With WC, we obtain for the (112̄0) facet of TiCrC (space group R3m) (film thickness 7.4 Å) an E_vac − E_F of 3.36 eV.

Calculations on the (110) surface of MgRhSb (space group F-43m) (13.1 Å film) with r²SCAN+SOC yield an E_vac − E_F of 4.18 eV.